Calculated properties

With r²SCAN (on a learned potential's structures, which DFT didn't relax again where its forces were small, with any size correction from that potential's own relaxations), we obtain for ZrSiO4 (space group I4_1/amd) an E_m (Cu_i, lowest-barrier path) of 0.035 eV.
With DFT-r2SCAN, we obtain for Co12Sc2Si7 (space group P-6) (remark: the magnetic order is undecided) a net magnetization of 0.00 Bohr magnetons per atom.
With DFT-r2SCAN, we obtain for interstitial H in NbW5 (space group Cmmm) an interstitial hydrogen binding energy of -0.48 eV, an excess volume of the cell with one added H atom over the pristine cell of 3.3 Å3 and a ΔM_tot of the cell on adding one H atom of 0.00 μB.
With HSE06+D3, we obtain for ZnInGaO4 (space group P21/m) a volume of 11.5 Å³ per atom.
With DFT-r2SCAN, we obtain for NiLaSi2 (131) (space group Cmcm) (spin polarisation off) a specific surface energy of 1.26 J/m^2.
Calculations on Mn6Rh5Al (space group Cmmm) with DFT-r2SCAN yield a bulk modulus B of 157 GPa.
With DFT-PBEsol, we obtain for ReLa2O5 (space group I4/m) a crystal density of 7.67 g cm⁻³ and a ΔE vs. competing phases of -32 meV atom⁻¹.
With optB86b-vdW, we obtain for 1T-TaS2 (space group P-3m1) a net magnetization of 0.00 Bohr magnetons per atom.
Calculations on the (0001) surface of CaYNi2Ge2 (space group P-3m1) with DFT-r2SCAN yield a ΔE_ads of undissociated NH3 at the r²SCAN level of -0.72 eV.
Calculations on V2MnO5 (space group Cmcm) with r²SCAN+rVV10 yield a shear elastic modulus of 28 GPa and a tensile modulus of 79 GPa.
Calculations on mercury dissolved at low concentration in Zr8N5 (space group P-4m2) with DFT-r2SCAN yield an E_sol(Hg) of 2.32 eV, a mercury solution energy E_sol at saturation of 2.96 eV and a misfit volume of Hg of 1.9 Å3.
Calculations on VSe5 (021) (space group P-1) with r²SCAN+rVV10 yield a specific surface energy of 0.20 J/m^2.
With r²SCAN+U, we obtain for Mn3CrP4O16 (space group Pm) a maximum magnetic moment on an individual atom of 3.30 μB, a J_s of 0.04 T and a ferromagnetic stabilization energy relative to the lowest competing magnetic order of -8 meV per magnetic atom.
With r²SCAN+U, we obtain for MoCu2O4 (113) (space group Fddd) (remark: perhaps lowered by a distortion) a specific surface energy of 0.23 J/m^2.
Calculations on the (10-1) surface of Ge2SiSe6 (space group C2/c) with r²SCAN+rVV10 (remark: about 0.4 eV less on a face of like energy) yield an electron affinity at the semilocal level of 4.61 eV and an ionisation energy I at the semilocal level of 6.31 eV.
With r²SCAN+rVV10, we obtain for Ge2Te3 (space group C2/m) a shear elastic modulus of 6 GPa and a tensile modulus of 16 GPa.